DFT results

B-Ta₂O₅, -1.5% equibiaxial strain in (001) by DFT (PBEsol) (remark: without LO-TO splitting) => highest phonon wavenumber at q = 0 (without LO–TO splitting) 951 1/cm
Y₂In (P6₃/mmc, No. 194), under uniaxial strain of +2.4% in the [11̄00] direction by hybrid DFT (HSE06) (remark: without LO-TO splitting) => highest phonon wavenumber at q = 0 (without LO–TO splitting) 168 1/cm